First-principles data

Task: estimate the PBE result for Co2HfSi2 (I4/mmm, #139) (under 4 GPa).
Answer: change in volume -1.978 %

Task: estimate the rev-vdW-DF2 result for ScGe2InTe5 (P3m1).
Answer: volume 29.0 Å³ per atom

Task: estimate the PBE result for Si2GeN4 (P1) (+0.5% uniaxial strain along [010]).
Answer: theoretical band gap 3.73 eV

Task: estimate the SevenNet-0 (machine-learned potential) result for BeMgO2 (P3m1, #156) (remark: without LO-TO splitting).
Answer: highest zone-center phonon frequency 974 cm⁻¹

Task: estimate the PBE result for Ho2Co3Ge5 (C2/c, #15).
Answer: formation energy -0.58 eV per atom

Q: What does PBEsol give for Fe9PtNi2 (P4/mmm, #123) (under 10 GPa)?
A: The density of states within about 0.4 eV of the Fermi level is 1.466 states/eV per atom, the spin polarisation near the Fermi level is 21.32 % and the largest spin moment on one atom is 1.963 μB.

Q: What does PBEsol give for ordered Hf0.5Ti0.5GeO4 (I-4, #82) (lattice parameters set to HfZrGe2O8 values)?
A: The mean distance to the nearest neighbour is 1.849 Å and the mean distance from the Ti site to its 8 nearest neighbours is 2.149 Å.

Q: What does PET-MAD-S 1.6 (machine-learned potential) give for TiTaNb2Co4 (Amm2, #38) (uniaxial strain ε = +1.6% along [001])?
A: The energy relative to the unstrained cell is 1.884 meV/atom and the uniaxial stress, positive in tension is 2.675 GPa.

Q: What does PBEsol give for In4Al3P3As4 (R3m, #160) ((0001) in-plane biaxial strain of +1%)?
A: The volume is 25.0 Å³ per atom.

Task: estimate the r2SCAN result for ordered Hg0.5Zn0.5S (P3m1, #156) (ε_biax = +3% in the (11-20) plane, all other strains zero).
Answer: mean distance to the nearest neighbour 2.460 Å, shortest distance from Hg to its first shell of neighbours 2.573 Å and longest distance from Hg to its first shell of neighbours 2.595 Å

Q: What does PBE give for Al2NP (P4/mmm, #123) (remark: doubtful: it includes the strain energy of another functional's geometry)?
A: The formation energy is -0.17 eV per atom.

Q: What does LDA give for TiNi5 (F-43m)?
A: The volume is 11.0 Å³ per atom.